Simulation summary

formula; system; theory; remark; stable defect charge with Fermi energy at the valence band top of β-Ga2O3 [e]; most stable charge state q with Fermi level at the conduction-band minimum of β-Ga2O3 [e]
oxygen-vacancy–chlorine complex near the interface of a-SiO2-capped β-Ga2O3(-201); distance into β-Ga2O3 from interface 1: 1.0 Å; TASK; "one site in one model; shallow levels aren't counted"; 1; 0.00